Computed values

Cr2 Sb1 Te6 in P-31m; MACE-MPA-0 (machine-learned potential) (remark: not the ground state); bulk modulus B_0 36 GPa
As1 Ni5 in C2/m; PET-OMat-S (machine-learned potential); bulk modulus B_0 176 GPa
Co1 Fe3 Ni1 Pt5 in Pm; EAM (force field); bulk modulus B_0 217 GPa
Au1 Ni1 Sb1 in F-43m; DFT (PBEsol); bulk modulus B_0 128 GPa
Ca1 Ir2 Nb2 in I4/mmm; PET-OMAD-S (machine-learned potential); bulk modulus B_0 152 GPa
Hf3 N4 Nb1 in R-3m; DFT (PBEsol); bulk modulus B_0 293 GPa
Br4 Fr3 K1 in Cmmm; DFT (PBEsol); bulk modulus B_0 13 GPa
Mg2NbIr in F-43m; DFT (PBEsol); bulk modulus B_0 145 GPa
Ca2 Cu1 Sb1 in I4/mmm; DFT (PBEsol); bulk modulus B_0 46 GPa
MgPt4NiPd3 in Fmm2; EAM (force field); bulk modulus B_0 198 GPa
Al12 Co1 Ni2 in C2/m; PET-OMat-S (machine-learned potential); bulk modulus B_0 96 GPa
Au4 Ni5 in I4/mmm; EAM (force field); bulk modulus B_0 137 GPa
Cr4 Sc1 Ta1 in F-43m; PET-OMat-S (machine-learned potential); bulk modulus B_0 192 GPa
Hf2Zr3Se10 in C2/m; rVV10; bulk modulus B_0 36 GPa
C2 Ga1 Nb4 P1 in P-6m2; PET-OMAD-S (machine-learned potential); bulk modulus B_0 185 GPa
Ba2MgS2I2 in I4/mmm; PBEsol+D3; bulk modulus B_0 43 GPa
Pb8 Sc1 Zr7 in Cm; PET-OMAD-S (machine-learned potential); bulk modulus B_0 87 GPa
Ge1 Ir1 Mn1 Ru1 in F-43m; PET-OMat-S (machine-learned potential); bulk modulus B_0 219 GPa
Y2C3N6 in C2/m; DFT (PBEsol); bulk modulus B_0 109 GPa
Ti6TaIn5 in Cmmm; PET-OMat-S (machine-learned potential); bulk modulus B_0 100 GPa
CsLi3Nb4S12 in Im-3; MACE-MPA-0 (machine-learned potential); bulk modulus B_0 57 GPa
Al4 Co2 Ir1 in Cmmm; MACE-MPA-0 (machine-learned potential); bulk modulus B_0 164 GPa
Zr4AuAs in P4/mcc; DFT (PBEsol); bulk modulus B_0 131 GPa
In1 Sn4 Ti4 Tl3 in Cm; PET-OMat-S (machine-learned potential); bulk modulus B_0 58 GPa